Simulation summary

*MoF6 → *MoF5 + *F on Mo(110) predosed with silicon to 10.7 atoms nm⁻², 1.12 nm² surface supercell by optB88-vdW//rev-vdW-DF2 (remark: the same calculation in rev-vdW-DF2 missed its lab check on clean surfaces' barriers; the surface itself rearranges; only an estimate, as no saddle converged; further bonds break past the saddle) → E_TS − E_IS, with the adsorbed reactant as initial state 0.11 eV, apparent activation barrier, referenced to the gas-phase reactant -1.98 eV
Si0.5Ge0.5(100) (2×1) reconstruction with one H on each atom of the dimers, etch step F2(g) → 2 F (together on its neighbour Si), with the surface's Ge-Si and Si-H parted (the first reaction of F2 near the Ge-Si dimer bond of (*Si)2(*SiH)GeH), starting geometry around one Ge atom: Ge-H bond of 1.54 Å, Ge-Si bonds of 2.40, 2.41 and 2.44 Å, in a cell of 1.22 nm² by rev-vdW-DF2//r2SCAN+rVV10 (remark: not checked against measurements; one random arrangement of the alloy; other bonds change too) → energy of reaction, separated reactants to product -7.15 eV
a-InGaO (In:Ga = 3:1), Ga atom (neighbours O at 1.88, 1.92, 1.94 and 2.11 Å; H at 1.67 Å; nearest metal In at 3.00 Å; 1.67 Å from the defect) at an O vacancy holding one H (charge -1; as H on metal; the missing O was bonded to 3 In and 1 Ga; nearest metals In at 2.0 Å, Ga at 2.1 Å, In at 2.5 Å, In at 3.3 Å and In at 3.6 Å) by LAK on r2SCAN geometries (remark: such values missed their lab check; a learned potential made the glass; it may ionize in a larger cell; metals trap two of the electrons, and in HSE06 such forms are almost never as stable as charge +1; includes a lasting rearrangement of the glass) → gallium-71 quadrupolar coupling C_Q -16.0 MHz, EFG asymmetry parameter η 0.73
tetragonal (P42/nmc) Hf0.5Zr0.5O2 co-doped with La on 6.25% and Ti on 3.12% of the cation sites, with compensating vacancies on 1.56% of the O sites, fully relaxed Zr15Hf14La2TiO63 supercell, one special quasi-random structure by DFT-PBEsol (remark: the same calculation in r2SCAN+rVV10 missed its lab check; the tetragonal cell is distorted, and is tetragonal only on average) → mean static dielectric constant at fixed strain 43.7, smallest principal component of the clamped static dielectric tensor 22.8, second-largest principal static permittivity at constant strain 48.7, largest eigenvalue of the static dielectric tensor at fixed strain 59.5
gaseous Ru(PhEt)(cod), name: (1,5-cyclooctadiene)(ethylbenzene)ruthenium by ωB97X-D3(BJ) → Hirshfeld charge of the ruthenium atom 0.33 e, Hirshfeld charge on the ethylbenzene ligand 0.04 e, Hirshfeld charge on the 1,5-cyclooctadiene ligand -0.37 e
SiClOC(CH3)(CHC(CH3)(O)) adsorbed on Sc/Si-terminated ScSi(010) (axes c < a < b) by optB88-vdW//rev-vdW-DF2 (remark: the same calculation in rev-vdW-DF2 missed its lab check; the program warned about an electronic state) → formation energy w.r.t. CH4(g), H2O(g), SiH4(g), HCl(g) and H2(g) 0.35 eV
GaN (gallium nitride), Li_Ga, charge +1, spin 3/2, about Cs symmetry, nucleus: Ga with 4 N at 1.93 to 1.96 Å, 1.96 Å from the atom with the most spin, mean of 2 alike by DFT-HSE06 (remark: a lower, rearranged state exists; the ground state is unsure; the isotropic part lacks core polarization) → ⁶⁹Ga principal hyperfine coupling constant (smallest in magnitude) -32.4 MHz, intermediate-magnitude principal value of the ⁶⁹Ga hyperfine tensor -34.2 MHz, gallium-69 hyperfine parameter along the principal axis of strongest coupling -34.5 MHz
β-gallium oxide (space group C2/m), P_Ga, tetrahedral Ga position, defect charge +2, defect conc. 1E20/cm³, carrier–phonon scattering omitted, directional avg. by r2SCAN + T-matrix and Boltzmann transport (remark: this method missed its lab check on dopants that give free carriers; the defect's scattering is probably a little low) → phonon thermal conductivity at 300 K with mean free paths limited to 20 nm by boundary scattering 5.21 W m-1 K-1, phonon thermal conductivity at 300 K with mean free paths limited to 100 nm by boundary scattering 8.26 W m-1 K-1, phonon thermal conductivity at 300 K with mean free paths limited to 1000 nm by boundary scattering 12.7 W m-1 K-1
amorphous TiO2 with 4.1 OH/nm², reaction O-H* + MoCl5 → O-MoCl4* + HCl at a full inhibitor layer of bis(dimethylamino)dimethylsilane (bound by SiMe2(NMe2)2 + H* → SiC4H12N* + C2H7N; 2.0 per nm²), 1.46 nm² supercell, gas pressure 10 Pa by transition-state theory on rev-vdW-DF2//r2SCAN+rVV10 (remark: not checked against measurements; one patch of a glass that a learned potential made; the adsorbed precursor is ionized, so this holds only at about one per cell; with estimated vibrations) → log10 of net reaction events per site per second at 250 °C, disregarding competing reactions 0.8, log10 of net reaction events per site per second at 400 °C, disregarding competing reactions 0.5, log10 of net reaction events per site per second at 550 °C, disregarding competing reactions 0.4
YTe2 (space group P4/nmm), cell and coordinates from the r²SCAN meta-GGA by PBEsol + Boltzmann transport with a constant mean free path (remark: the same calculation in r2SCAN missed its lab check; without dispersion, so weakly bound layers or chains may lie too far apart; may not be converged; so anisotropic that a polycrystal's value can lie far from the mean; numerically unsure, as it hardly conducts in one direction) → 1/(e·abs(mean R_H)) at 295 K 0.425 ×10²² cm⁻³
amorphous oxide with a metal composition of In:Ga:Zn = 2:1:1, O atom (of a hydroxyl; neighbours Zn at 1.92 Å (which has 4 O), In at 2.28 Å (6 O), In at 2.33 Å (5 O); H at 0.991 Å; 0.99 Å from the defect) at interstitial H (charge -1; as a hydroxyl; nearest metals Zn at 2.4 Å, Zn at 2.5 Å, In at 2.6 Å, In at 2.8 Å and In at 3.0 Å) by HSE06 on r2SCAN geometries (remark: such values missed their lab check; a learned potential made the glass; metals trap two of the electrons, and in HSE06 such forms are almost never as stable as charge +1) → ¹⁷O NMR quadrupolar coupling parameter C_Q -4.15 MHz, EFG asymmetry parameter η 0.80
TiN (titanium nitride) (space group Fm-3m), step along [011] on the (100) surface, 1 ML step without reconstruction, from vicinal (9 -1 1) (w_terrace = 13.4 Å), most stable step-edge termination at mid-range μ in PBEsol, CN_min = 3 (N), ΔN_N = +0.5 per period referenced to bulk and terraces, site average over 5-coordinate Ti, neighbour cutoff 2.53 Å by DFT-PBEsol → displacement u_⊥ from the bulk lattice site (normal to the vicinal plane, positive outwards) -0.13 Å, average relative bond-length change Δd/d_bulk -2.2 %, centre of gravity of the occupied d states referenced to the Fermi energy -3.63 eV